compound & space group & case & theory & result \\
\hline
c-indium oxide & - & carbon-tin pair (C$_{O}$–Sn$_{In}$), charge 0, spin 1/2, on the In site with 6 O at a mean 2.18 Å, about C1 symmetry, nucleus: In with 5 O at 2.14 to 2.43 Å and 1 C at 2.18 Å, 2.18 Å from the atom with the most spin & DD-PBE0 on HSE06 geometries & ¹¹⁵In nuclear quadrupole coupling constant -264 MHz; spin density integrated over the atom's Voronoi cell -0.001 electrons \\
IGZO (InGaZnO$_4$) & P2/m & nitrogen-vacancy pair (N$_{O}$–V$_{In}$), Ga and Zn ordered in rows, charge +1, spin 1/2, on the In site with 6 O at a mean 2.19 Å and the O site with 1 Ga and 3 In at a mean 2.15 Å, about C1 symmetry, nucleus: In with 6 O at 2.08 to 2.44 Å, 3.32 Å from the atom with the most spin & HSE06 & ¹¹⁵In nuclear quadrupole coupling constant 269 MHz; asymmetry of the EFG tensor 0.57; spin density integrated over the atom's Voronoi cell 0.009 electrons; spin-up minus spin-down s occupation in the atom's PAW sphere 0.003 electrons; site-projected net spin of p character (PAW sphere) 0.004 electrons; d-orbital spin population in the atom's PAW sphere 0.002 electrons \\